First-principles data

Formula  Symmetry  Method  Remark  Formation energy [eV per atom]
C4HgN4S4V  I-4, #82  MS-B86bl  doubtful: it includes the strain energy of another functional's geometry  0.1
C6F4S4  P21/c, #14  PET-MAD-S 1.6+D3(BJ) (machine-learned potential)  -  -0.4
CsCdSbP2  C2/m  r²SCAN+D3(BJ)  doubtful: it includes the strain energy of another functional's geometry  -0.2
CFe2Ga  P63/mmc, #194  SCAN  not the ground state; doubtful: it includes the strain energy of another functional's geometry  0.1